Calculated properties

gas-phase dissociative electron attachment e⁻ + GeMeI2 → GeMeI + I⁻; B2GP-PLYP-D3(BJ)//ωB97X-D3(BJ) (remark: not checked against measurements); thermochemical threshold energy at 0 K: -1.38 eV
cubic zirconium trialuminide (Pm-3m, cubic), off-center substitutional Cl at the Al site; DFT-PBEsol (remark: not checked against measurements); formation energy relative to that of Cl's most stable site (extreme Al-rich limit, where a native defect costs no energy): 1.59 eV; formation energy relative to that of Cl's most stable site (extreme Zr-rich limit, where a native defect costs no energy): 0.00 eV; formation energy relative to that of Cl's most stable site (chemical potentials midway between their two extremes): 0.69 eV
amorphous In-Ga-Zn-O (In:Ga:Zn = 1:1:4), Zn atom (neighbours O at 1.96, 2.01 and 2.06 Å; H at 1.65 Å; nearest metal Zn at 2.91 Å; 1.65 Å from the defect) at interstitial H (charge -1; as H on metal; nearest metals Zn at 1.6 Å, Zn at 1.9 Å, Zn at 2.6 Å, Zn at 2.8 Å and Zn at 2.9 Å); HSE06 ΔSCF on r2SCAN geometries (remark: not checked against measurements; a learned potential made the glass; usually not the lowest form at this charge; includes a lasting rearrangement of the glass; without the cell's charged background, about 0.2 eV higher per unit of positive charge); core-level Zn 2p binding-energy shift (relative to its element's mean in the defect-free film): 0.26 eV
wurtzite AlN with Zn on 8.33% of the cation sites and Hf on 8.33% of the cation sites, (0001) film at -2% biaxial strain, one quasi-random Al40Zn4Hf4N48 cell; r2SCAN+rVV10; mean Born effective charge of N (perpendicular to c): -2.59 e; mean Born effective charge of N (along c): -2.76 e
EtSH adsorbed on bare Ru(0001), coverage 0.99 per nm², intact; rev-vdW-DF2 (remark: at best metastable, as a reacted form is lower in r2SCAN+rVV10); shortest bond from adsorbate S to surface Ru: 2.32 Å
amorphous In-Ga-Zn-O (In:Ga:Zn = 3:1:2), In atom (bonded to 5 O at 2.04 to 2.21 Å), quenched sample no. 3, free of defects; HSE06 on r2SCAN geometries (remark: such values missed their lab check, which had only other elements; a learned potential made the glass; the sign means little, as η is near 1); quadrupole coupling C_Q of ¹¹⁵In: -302 MHz
initially bare amorphous InGaZnO4, after adsorbing 15.5 H per nm², removal of one surface atom as H2O(g), 1.16 nm² cell; HSE06//r2SCAN+rVV10 (remark: not checked against measurements; a rebuilt layer, which a real surface needn't reach; an upper bound; electrons probably enter the slab's conduction band, so it's sensitive to the cell and method; one patch of a glass that a learned potential made); removal energy (at the easiest site found, with any ligands taken from the surface): 1.30 eV
an O vacancy near the interface of amorphous SiO2 on amorphous InGaZnO4 (model 2), 5.4 Å into the amorphous SiO2 from interface 1, total charge 0, reaction: Si-Si + H2S → Si-SH + H-Si; RPBE (remark: one path at one site in one model; an end point may not be fully relaxed; more than one step, with one saddle converged; the path dips below its start; not checked against measurements); forward barrier: 1.82 eV
polar Pca2₁ Hf0.5Zr0.5O2 containing Nd on 12.5% of cation sites together with compensating O-site vacancies on 3.12% of O sites, at zero stress, single quasirandom Hf14Zr14Nd4O62 supercell without domain walls, tensor axes: 1 long axis, 3 along P (P = 0 in fluorite); DFT-HSE06 (remark: not checked against measurements); elastic constant C11: 293 GPa; elastic constant C22: 367 GPa; elastic constant C33: 370 GPa; elastic constant C23: 128 GPa; elastic constant C13: 98 GPa; elastic constant C12: 126 GPa
additional silicon atom in the amorphous Ta50Si20N30 matrix, largest interstitial voids as initial sites, relaxed, arithmetic mean over sites; DFT-r2SCAN (remark: a learned potential made the glass); Bader charge of Si (at the easiest hop's saddle): -0.47 e; Bader volume of Si (at the easiest hop's saddle): 16.6 Å³; magnetic moment of Si (at the easiest hop's saddle): 0.0 μB; distance from Si to its nearest atom (at the easiest hop's saddle): 2.19 Å
the gas-phase ion-pair formation e⁻ + AcOEt → CH3C(O)OCH2⁺ + CH3⁻ + e⁻, parent molecule: ethyl acetate; CCSD(T)//ωB97X-D3(BJ) (remark: not checked against measurements); thermochemical threshold energy at 0 K: 10.90 eV
a single Ru adatom at a close-packed step of W(110); transition-state theory on RPBE with r2SCAN+rVV10's prefactor (remark: the same calculation in r2SCAN+rVV10 missed its lab check on barriers); rate per path of descending the step by a hop (25 °C): 4.6e-12 s⁻¹; rate per path of descending the step by a hop (100 °C): 2.7e-07 s⁻¹; rate per path of descending the step by a hop (250 °C): 0.071 s⁻¹; rate per path of descending the step by a hop (400 °C): 73 s⁻¹
surface-bound N atom on a slab of Al3Sc(111) with Al and Sc in the top layer, N areal density 1.1 nm⁻², minimum-energy site; r2SCAN+rVV10 on rescaled rev-vdW-DF2 geometries (remark: the same calculation in rev-vdW-DF2 missed its lab check on pure metals); adsorption energy (N taken from gaseous NH3 minus 3/2 H2, negative if exothermic): -0.37 eV
tetragonal hafnium(IV) oxide, tungsten in an interstitial position; DFT-r2SCAN (remark: this charge state isn't settled); Bader charge of the W atom (defect charge +6): 2.97 e; Bader charge of the W atom (defect charge +4): 2.32 e; Bader charge of the W atom (defect charge +2): 1.61 e
gaseous W(NtBu), name: (tert-butylimido)tungsten; ωB97M-V without VV10//ωB97X-D3(BJ) (remark: not checked against measurements); mean static electronic polarizability: 20.0 Å³
the reaction COH* → CO* + H* on Si-terminated CoSi2(111); rev-vdW-DF2; O-H distance in the transition state (breaking bond): 1.27 Å; magnitude of the transition state's imaginary frequency (rigid slab): 1475 cm-1; net Bader charge on the adsorbate in the transition state: -0.79 e; zero-point correction to the forward barrier: -0.18 eV